DFT results

transition-state theory on optB88-vdW//r²SCAN+rVV10 (no better than guessing on published processes) gives the initial uptake of methoxo(methyl)bis(methylcyclopentadienyl)hafnium after the inhibitor bis(dimethylamino)dimethylsilane (100 Pa; a full layer wherever it stays) on bare copper(111) versus amorphous HfO2, OH coverage 6.7 nm⁻² (precursor pressure of 10 Pa) (remark: r2SCAN+rVV10 missed its lab check on sticking probabilities; first steps on ideal surfaces, not a film's selectivity; one patch of a glass that a learned potential made; the limits are for a further step that takes 1 s or no time; this approach missed its lab check on selectivity; uptake on Cu(111) may be too high; uptake on HfO2 is rough) a lower limit of log_10[R_uptake(Cu(111))/R_uptake(HfO2)] at 150 °C of 9.6, a lower limit of log_10[R_uptake(Cu(111))/R_uptake(HfO2)] at 250 °C of 7.9, a lower limit of log_10[R_uptake(Cu(111))/R_uptake(HfO2)] at 350 °C of 6.7, an upper limit of log10(R_Cu(111)/R_HfO2) for uptake at 150 °C of 19.9, an upper limit of log10(R_Cu(111)/R_HfO2) for uptake at 250 °C of 16.4 and an upper limit of log10(R_Cu(111)/R_HfO2) for uptake at 350 °C of 14.0.